Calculated properties

According to DFT (PBEsol), Cd4ZnS2Se3 (Imm2) (remark: without LO-TO splitting) has a highest-frequency Γ mode without LO–TO splitting of 303 cm-1. At the MACE-MPA-0 (machine-learned potential) level, InGa4P2As3 (R3m) (+1.2% biaxial strain in the (0001) plane) (remark: without LO-TO splitting) shows a highest-frequency Γ mode without LO–TO splitting of 346 cm-1. According to DFT (PBEsol), BeZnSe2 (Pmn21) (remark: without LO-TO splitting) has a highest-frequency Γ mode without LO–TO splitting of 539 cm-1. At the MACE-MPA-0 (machine-learned potential) level, BaZnGe (#194) (+2.4% biaxial strain in the (0001) plane, other dimensions held) (remark: without LO-TO splitting) shows a highest-frequency Γ mode without LO–TO splitting of 141 cm-1. At the r2SCAN meta-GGA level, Ti3Pt2Si (P4/mmm) (remark: without LO-TO splitting) shows a highest-frequency Γ mode without LO–TO splitting of 364 cm-1. According to rVV10, WMo3Se4Te4 (P3m1) (+3.38% shear strain between [1-100] and [11-20]) (remark: without LO-TO splitting) has a highest-frequency Γ mode without LO–TO splitting of 317 cm-1. According to Stillinger-Weber (force field), Cd5SSe3Te (R3m) (+1.2% uniaxial strain along [11-20]) (remark: without LO-TO splitting) has a highest-frequency Γ mode without LO–TO splitting of 350 cm-1. At the r2SCAN meta-GGA level, SrIn5 (P6/mmm) (+2.25% shear strain between [11-20] and [0001]) (remark: without LO-TO splitting) shows a highest-frequency Γ mode without LO–TO splitting of 126 cm-1. According to PET-MAD-S 1.6 (machine-learned potential), ScInGaAl (Pmmm) (remark: without LO-TO splitting) has a highest-frequency Γ mode without LO–TO splitting of 284 cm-1. At the PET-OMat-S (machine-learned potential) level, FeB-type manganese monoboride (remark: without LO-TO splitting) shows a highest-frequency Γ mode without LO–TO splitting of 754 cm-1. At the DFT (PBEsol) level, SrAg5Cd (I-4m2) (remark: without LO-TO splitting) shows a highest-frequency Γ mode without LO–TO splitting of 194 cm-1. At the DFT (PBEsol) level, Rb2CuAuC4 (Pmmm) (at 1.5 GPa) (remark: without LO-TO splitting) shows a highest-frequency Γ mode without LO–TO splitting of 2014 cm-1. According to DFT (PBEsol), Nb7Mo (#123) (remark: without LO-TO splitting) has a highest-frequency Γ mode without LO–TO splitting of 232 cm-1. According to HSEsol, YNiB2 (#38) (+0.75% uniaxial strain along [100]) (remark: without LO-TO splitting) has a highest-frequency Γ mode without LO–TO splitting of 1039 cm-1. At the SevenNet-0 (machine-learned potential) level, Mn5S4Se (#8) (remark: not the ground state; without LO-TO splitting) shows a highest-frequency Γ mode without LO–TO splitting of 282 cm-1. At the DFT-LDA level, aluminum monophosphide (AlP) (#136) (on the lattice of AlAs) (remark: without LO-TO splitting) shows a highest-frequency Γ mode without LO–TO splitting of 400 cm-1. According to HSE06 hybrid DFT, NiCu2Al (#216) (remark: without LO-TO splitting) has a highest-frequency Γ mode without LO–TO splitting of 300 cm-1. According to DFT (PBEsol), Ti4Pt4Sn3Si (#38) (remark: without LO-TO splitting) has a highest-frequency Γ mode without LO–TO splitting of 314 cm-1. According to PET-OMat-S (machine-learned potential), CdHgS2 (#160) (remark: without LO-TO splitting) has a highest-frequency Γ mode without LO–TO splitting of 277 cm-1. According to PET-OMat-S (machine-learned potential), In3Ga4NAs6 (#8) (remark: without LO-TO splitting) has a highest-frequency Γ mode without LO–TO splitting of 501 cm-1. At the r2SCAN meta-GGA level, Cs4Cu4Te3Se (#8) (-1.5% uniaxial strain along [100]) (remark: without LO-TO splitting) shows a highest-frequency Γ mode without LO–TO splitting of 304 cm-1. At the PET-OMat-S (machine-learned potential) level, MoP2 (C2/m) (remark: without LO-TO splitting) shows a highest-frequency Γ mode without LO–TO splitting of 453 cm-1. According to SevenNet-l3i5 (machine-learned potential), YGeBi (#63) (remark: without LO-TO splitting) has a highest-frequency Γ mode without LO–TO splitting of 146 cm-1. According to HSE06 hybrid DFT, Na3TeO3F3 (R3) (at 6 GPa) (remark: without LO-TO splitting) has a highest-frequency Γ mode without LO–TO splitting of 842 cm-1.